DFT results

[r2SCAN] amorphous indium gallium zinc oxide with an atomic ratio of In:Ga:Zn = 3:1:2, nearest metal to an H on metal at an O vacancy holding one H (charge -1; with two electrons trapped on metals) (remark: such values missed their lab check; a learned potential made the glass; most sites may ionize in a larger cell; most sites are probably less stable than at charge +1): average absolute value of e²qQ/h (C_Q) for ⁶⁷Zn at 9 such sites occupied by zinc = 19.8 MHz, lower end of the range of ⁶⁷Zn C_Q magnitudes across 9 sites occupied by zinc = 9.1 MHz, 9-site maximum of the magnitude of C_Q = eQV_zz/h for Zn-67 where the atom in question is Zn = 27.1 MHz, SD (1σ) of abs(C_Q) for ⁶⁷Zn over 9 Zn sites = 6.0 MHz, ⁷¹Ga QCC magnitude (C_Q), avg. of 4 sites where the metal is Ga = 24.4 MHz, magnitude of the weakest ⁷¹Ga NMR quadrupolar coupling C_Q among 4 such Ga sites = 21.0 MHz
[LAK on r2SCAN geometries] amorphous indium gallium zinc oxide with an atomic ratio of In:Ga:Zn = 1:2:1, metal with a share of the trapped electrons at an O vacancy (charge 0) (remark: such values missed their lab check; a learned potential made the glass; some sites include a lasting rearrangement of the glass): average absolute value of e²qQ/h (C_Q) for ⁶⁷Zn at 5 such sites occupied by zinc = 17.5 MHz, lower end of the range of ⁶⁷Zn C_Q magnitudes across 5 sites occupied by zinc = 9.4 MHz, 5-site maximum of the magnitude of C_Q = eQV_zz/h for Zn-67 where the atom in question is Zn = 28.8 MHz, SD (1σ) of abs(C_Q) for ⁶⁷Zn over 5 Zn sites = 7.5 MHz, ⁷¹Ga QCC magnitude (C_Q), avg. of 38 sites where the metal is Ga = 20.0 MHz, magnitude of the weakest ⁷¹Ga NMR quadrupolar coupling C_Q among 38 such Ga sites = 6.7 MHz
[r2SCAN] amorphous indium gallium zinc oxide with an atomic ratio of In:Ga:Zn = 5:1:3, nearest metal to an H on metal at an O vacancy holding one H (charge +1) (remark: such values missed their lab check; a learned potential made the glass; some sites include a lasting rearrangement of the glass): average absolute value of e²qQ/h (C_Q) for ⁶⁷Zn at 6 such sites occupied by zinc = 20.4 MHz, lower end of the range of ⁶⁷Zn C_Q magnitudes across 6 sites occupied by zinc = 12.1 MHz, 6-site maximum of the magnitude of C_Q = eQV_zz/h for Zn-67 where the atom in question is Zn = 38.4 MHz, SD (1σ) of abs(C_Q) for ⁶⁷Zn over 6 Zn sites = 9.7 MHz